Simulation summary

[PBE] MnTa2O6 (P42/mnm): density = 7.89 g/cm³, energy above competing phases = -16 meV/atom, cohesive energy = 6.86 eV/atom; vs lab value: MnTa2O6 (manganotantalite, Pbcn): density 8.003 g/cm³ (given as specific gravity)
[r²SCAN] CsOs(PO4)2 (C2/m): net magnetic moment = 0.0 μB/atom
[PBE] BaAg2 (Fd-3m, no. 227): formation energy = -0.2 eV/atom
[r²SCAN+rVV10] TiOSe (Pmmn, no. 59): net magnetic moment = 0.0 μB/atom